Simulation summary

| Crystal | System | Method | Remark | Electron affinity [eV] |
|---|---|---|---|---|
| Sb$_2$OS$_2$ | nanosheet, +4.8% in-plane uniaxial strain perpendicular to the shortest lattice vector, other dimensions fixed | LDA | - | 3.72 |
| BiInSe3 | sheet, +3.6% uniaxial strain in its plane, at right angles to a shortest lattice vector | LDA | - | 5.39 |
| ZrSn$_3$S$_8$ | nanosheet, biaxial strain ε$_∥$ = -1.2% | rSCAN | - | 5.86 |
| HfSnS$_4$ | nanosheet | PBEsol | - | 6.26 |
| BiInSe$_2$Te | nanosheet, biaxial strain ε$_∥$ = +0.5% | PBEsol | doubtful | 4.89 |
| GeSe | sheet | WC | doubtful | 3.85 |
| CdCl$_2$ | nanosheet, biaxial strain ε$_∥$ = +2% | r2SCAN | - | 3.83 |
| PtS$_2$ | nanosheet, biaxial strain ε$_∥$ = +1.2% | rSCAN | - | 4.78 |
| ordered MoS$_{0.5}$Se$_{1.5}$ | nanosheet | r2SCAN | doubtful | 3.76 |
| Sb$_2$S$_3$ | nanosheet, biaxial strain ε$_∥$ = +2.25% | r2SCAN | - | 4.25 |
| Sn2SeS | sheet | LDA | - | 3.54 |
| WTe$_2$ | nanosheet, uniaxial ΔL/L$_0$ = +0.8% along the in-plane direction orthogonal to a shortest lattice vector | r2SCAN+rVV10 | - | 3.77 |
| Sn2SeTe | sheet | MS2 | - | 3.67 |
| ordered Cd$_{0.5}$Zn$_{0.5}$Cl$_2$ | nanosheet, biaxial strain ε$_∥$ = +3.6% | LDA | - | 4.23 |
| CaCl$_2$ | nanosheet, uniaxial ΔL/L$_0$ = -1.5% along the in-plane direction orthogonal to a shortest lattice vector | PBEsol | - | 2.48 |
| MoS$_2$ | nanosheet | PBEsol | - | 4.16 |
| ordered PbS$_{0.5}$Se$_{0.5}$ | nanosheet | HSE06@PBE | - | 2.76 |
| InTe | nanosheet, constrained to the InSe lattice | LDA | - | 4.13 |
| CaMg$_2$I$_6$ | nanosheet | PBEsol | - | 2.85 |
| Sc2Se2Te | sheet, +1.2% biaxial strain in its plane | HSEsol | - | 4.46 |
| NbOBrI | nanosheet | PBE | - | 4.40 |
| Si3C5 | sheet | PBEsol | doubtful | 4.36 |
| PbSe | sheet | PBEsol | - | 3.27 |
| As$_2$STe$_2$ | nanosheet | HSE03 | doubtful | 5.17 |